Relaxed structures from a DFT study of Mg on In's site next to Si on In's site in In2O3 (Ia-3)

They can include metastable forms, forms that only their symmetry keeps from distorting, and reference structures, such as a clean host or a free molecule. Many lattices were held, and may come from another functional. Learned potentials proposed many of the starting structures, and made any amorphous part.

A supercell with the defect (30 In, 1 Mg, 48 O and 1 Si atoms), relaxed in r2SCAN:
80
Lattice="0 10.157 0 0 0 -10.157 -10.157 0 0" pbc="T T T"
In -10.152 0.031 -10.156
In -5.057 5.069 -10.152
In -7.609 7.971 -10.152
In -7.636 2.882 -10.143
In -2.494 7.295 -10.134
In -5.071 10.141 -10.145
O -6.506 1.341 -9.192
O -3.616 3.755 -9.187
O -8.688 6.435 -9.152
O -1.422 8.87 -9.17
O -0.986 1.509 -8.882
O -4.094 6.506 -8.854
O -3.735 0.989 -8.75
O -9.224 3.689 -8.848
O -6.035 8.725 -8.805
O -6.41 4.104 -8.725
O -1.327 6.04 -8.702
O -8.821 9.196 -8.726
In -5.066 2.538 -7.947
In -0.006 7.628 -7.922
In -7.963 5.077 -7.597
In -2.867 5.122 -7.571
In -2.214 10.141 -7.611
In -7.272 10.152 -7.613
In -10.154 2.536 -7.278
In -5.048 7.632 -7.247
O -8.827 0.952 -6.514
O -1.331 4.118 -6.51
O -6.406 6.052 -6.497
O -3.752 9.201 -6.495
O -6.041 1.428 -6.419
O -4.094 3.664 -6.367
O -9.237 6.455 -6.366
O -1.028 8.661 -6.384
O -1.42 1.297 -6.095
O -8.702 3.721 -6.052
O -3.6 6.461 -6
O -6.527 8.812 -6.036
In -7.613 2.177 -5.08
In -2.497 2.846 -5.096
In -5.022 5.131 -5.063
In -7.646 7.258 -5.083
Mg -2.634 8.046 -5.105
In -5.073 10.148 -5.082
In -0.023 10.077 -5.094
In -0.035 5.013 -5.001
O -3.656 1.38 -4.106
O -6.418 3.741 -4.109
O -8.764 8.752 -4.092
O -0.847 3.407 -3.931
O -9.156 1.335 -3.757
O -4.11 8.741 -3.761
O -6.409 0.967 -3.651
O -6.061 6.493 -3.729
O -1.383 9.053 -3.679
O -8.864 6.028 -3.629
O -1.665 6.022 -3.606
O -3.572 4.175 -3.477
In -5.072 2.519 -2.87
In -0.065 7.58 -2.823
In -7.959 10.131 -2.551
In -2.866 10.12 -2.575
In -7.271 5.075 -2.539
Si -2.486 5.056 -2.522
In -10.15 2.542 -2.284
In -5.056 7.641 -2.237
O -3.567 5.951 -1.572
O -1.354 1.056 -1.455
O -4.112 1.39 -1.351
O -1.724 4.025 -1.405
O -8.865 4.112 -1.433
O -6.406 9.185 -1.423
O -6.05 3.659 -1.336
O -9.166 8.775 -1.337
O -0.85 6.692 -1.133
O -8.748 1.376 -0.989
O -6.422 6.423 -0.976
O -3.651 8.769 -0.974
In -2.565 2.238 -0.062
In -10.149 5.152 -0.031

A supercell with the defect (30 In, 1 Mg, 48 O and 1 Si atoms), relaxed in HSE06:
80
Lattice="0 10.157 0 0 0 -10.157 -10.157 0 0" pbc="T T T"
In -10.154 0.031 -10.153
In -7.609 7.972 -10.153
In -7.638 2.88 -10.144
In -5.056 5.066 -10.148
In -2.489 7.297 -10.135
In -5.077 10.141 -10.147
O -6.511 1.339 -9.185
O -3.615 3.753 -9.183
O -1.426 8.874 -9.163
O -8.678 6.437 -9.144
O -0.993 1.51 -8.883
O -4.085 6.503 -8.857
O -3.743 0.992 -8.752
O -9.219 3.696 -8.848
O -6.043 8.727 -8.809
O -6.407 4.097 -8.724
O -1.321 6.048 -8.699
O -8.827 9.189 -8.725
In -5.068 2.538 -7.944
In -0.007 7.628 -7.916
In -7.959 5.077 -7.596
In -2.86 5.121 -7.572
In -2.22 10.142 -7.612
In -7.281 10.152 -7.614
In 0.001 2.537 -7.282
In -5.052 7.632 -7.254
O -8.832 0.96 -6.516
O -1.328 4.112 -6.507
O -6.407 6.061 -6.497
O -3.765 9.202 -6.504
O -6.05 1.428 -6.42
O -4.085 3.667 -6.366
O -9.234 6.447 -6.364
O -1.027 8.67 -6.389
O -1.425 1.296 -6.102
O -8.695 3.718 -6.059
O -3.605 6.458 -6.012
O -6.533 8.815 -6.044
In -7.614 2.177 -5.08
In -2.493 2.844 -5.093
In -5.025 5.132 -5.069
In -7.65 7.261 -5.083
Mg -2.645 8.061 -5.116
In -0.025 10.079 -5.095
In -5.08 10.151 -5.085
In -0.025 5 -4.997
O -3.66 1.383 -4.102
O -6.411 3.742 -4.101
O -8.772 8.749 -4.089
O -0.834 3.389 -3.941
O -9.148 1.327 -3.758
O -4.116 8.754 -3.759
O -6.411 0.974 -3.652
O -6.063 6.492 -3.733
O -1.383 9.054 -3.676
O -8.863 6.031 -3.627
O -1.647 6.008 -3.589
O -3.567 4.174 -3.478
In -5.072 2.519 -2.867
In -0.067 7.581 -2.818
In -7.961 10.13 -2.552
In -2.87 10.121 -2.576
Si -2.484 5.05 -2.517
In -7.268 5.076 -2.539
In -10.151 2.536 -2.286
In -5.056 7.641 -2.24
O -3.562 5.945 -1.568
O -1.358 1.059 -1.454
O -4.112 1.385 -1.351
O -1.719 4.024 -1.407
O -8.865 4.108 -1.433
O -6.407 9.179 -1.424
O -6.054 3.659 -1.333
O -9.159 8.784 -1.335
O -0.836 6.705 -1.116
O -8.755 1.378 -0.991
O -6.413 6.421 -0.983
O -3.654 8.764 -0.981
In -2.572 2.23 -0.058
In -10.134 5.164 -0.028

A supercell with the defect (30 In, 1 Mg, 48 O and 1 Si atoms), relaxed in PBEsol:
80
Lattice="0 10.157 0 0 0 -10.157 -10.157 0 0" pbc="T T T"
In -10.154 0.031 -10.152
In -7.608 7.969 -10.152
In -7.635 2.882 -10.143
In -2.499 7.287 -10.139
In -5.073 10.14 -10.144
O -6.506 1.34 -9.188
O -3.617 3.752 -9.182
O -8.698 6.433 -9.158
O -1.419 8.861 -9.174
O -0.992 1.499 -8.873
O -4.093 6.501 -8.854
O -3.735 0.99 -8.752
O -9.224 3.689 -8.845
O -6.038 8.725 -8.803
O -6.41 4.102 -8.728
O -1.327 6.043 -8.711
O -8.82 9.192 -8.728
In -5.066 2.538 -7.947
In -0.006 7.629 -7.925
In -7.964 5.077 -7.599
In -2.869 5.119 -7.574
In -2.216 10.137 -7.608
In -7.272 10.15 -7.611
In -10.155 2.536 -7.276
In -5.047 7.63 -7.246
O -8.827 0.956 -6.511
O -1.331 4.115 -6.505
O -6.409 6.054 -6.494
O -3.748 9.194 -6.487
O -6.043 1.424 -6.419
O -4.091 3.664 -6.368
O -9.236 6.453 -6.371
O -1.029 8.661 -6.385
O -1.418 1.304 -6.089
O -8.707 3.722 -6.048
O -3.603 6.456 -6.008
O -6.525 8.811 -6.037
In -7.609 2.178 -5.079
In -2.5 2.854 -5.089
In -5.019 5.13 -5.06
In -7.646 7.259 -5.083
Mg -2.623 8.021 -5.088
In -5.072 10.146 -5.08
In -0.025 10.082 -5.096
In -0.035 5.022 -5.005
O -3.657 1.381 -4.102
O -6.414 3.742 -4.106
O -8.767 8.759 -4.09
O -0.886 3.466 -3.883
O -9.163 1.348 -3.759
O -4.105 8.74 -3.755
O -6.412 0.971 -3.65
O -1.671 6.064 -3.654
O -6.062 6.492 -3.73
O -1.38 9.064 -3.681
O -8.863 6.036 -3.63
O -3.563 4.183 -3.479
In -5.065 2.526 -2.87
In -0.064 7.587 -2.831
In -2.868 10.123 -2.571
In -7.268 5.075 -2.54
Si -2.442 5.068 -2.525
In -7.964 10.133 -2.55
In -10.154 2.544 -2.278
In -5.054 7.637 -2.233
O -3.564 5.949 -1.572
O -1.353 1.054 -1.45
O -4.111 1.386 -1.351
O -1.703 4.016 -1.379
O -8.857 4.106 -1.43
O -6.412 9.18 -1.42
O -6.05 3.659 -1.336
O -9.176 8.766 -1.333
O -0.901 6.63 -1.191
O -8.752 1.372 -0.991
O -6.419 6.421 -0.979
O -3.653 8.77 -0.973
In -2.566 2.236 -0.06
In -10.153 5.144 -0.034
In -5.051 5.065 -0.001

A supercell with the defect (30 In, 1 Mg, 48 O and 1 Si atoms), relaxed in RPBE:
80
Lattice="0 10.157 0 0 0 -10.157 -10.157 0 0" pbc="T T T"
In -10.152 0.035 -10.151
In -7.607 7.966 -10.152
In -7.633 2.883 -10.142
In -2.501 7.285 -10.139
In -5.069 10.141 -10.141
O -6.513 1.335 -9.191
O -3.601 3.763 -9.183
O -8.695 6.422 -9.169
O -1.428 8.866 -9.179
O -0.988 1.512 -8.879
O -9.23 3.677 -8.852
O -4.1 6.515 -8.857
O -6.032 8.712 -8.806
O -3.734 0.988 -8.74
O -6.402 4.107 -8.717
O -1.323 6.036 -8.708
O -8.825 9.196 -8.717
In -5.063 2.538 -7.946
In -0.007 7.628 -7.928
In -7.964 5.076 -7.601
In -2.872 5.123 -7.572
In -7.266 10.15 -7.61
In -2.217 10.13 -7.602
In -10.152 2.534 -7.274
In -5.041 7.63 -7.239
O -8.831 0.949 -6.521
O -1.326 4.12 -6.518
O -6.397 6.046 -6.504
O -3.744 9.188 -6.483
O -6.035 1.433 -6.41
O -4.097 3.655 -6.36
O -9.237 6.465 -6.369
O -1.038 8.625 -6.367
O -1.426 1.298 -6.082
O -8.703 3.732 -6.039
O -3.579 6.454 -5.995
O -6.533 8.816 -6.03
In -7.608 2.18 -5.078
In -2.501 2.857 -5.09
In -5.01 5.133 -5.052
In -7.642 7.255 -5.084
Mg -2.605 7.989 -5.061
In -5.065 10.14 -5.074
In -0.025 10.073 -5.101
In -0.049 5.041 -5.011
O -3.645 1.374 -4.104
O -6.424 3.747 -4.11
O -8.752 8.766 -4.093
O -0.899 3.491 -3.872
O -9.172 1.359 -3.768
O -4.094 8.714 -3.765
O -1.716 6.095 -3.683
O -6.062 6.503 -3.733
O -1.376 9.067 -3.677
O -6.404 0.965 -3.639
O -8.874 6.033 -3.62
O -3.571 4.188 -3.47
In -5.063 2.528 -2.871
In -0.063 7.59 -2.835
In -2.865 10.12 -2.573
In -7.271 5.075 -2.54
Si -2.445 5.083 -2.532
In -7.963 10.133 -2.55
In -10.152 2.548 -2.28
In -5.05 7.635 -2.231
O -3.577 5.954 -1.582
O -1.345 1.05 -1.463
O -1.718 4.026 -1.377
O -8.862 4.109 -1.442
O -6.405 9.184 -1.429
O -4.112 1.398 -1.344
O -6.046 3.648 -1.33
O -9.183 8.752 -1.327
O -0.918 6.616 -1.212
O -8.737 1.366 -0.99
O -6.431 6.416 -0.975
O -3.64 8.78 -0.968
In -2.558 2.245 -0.065
In -5.048 5.065 -0.003
In -0.009 5.131 -0.04
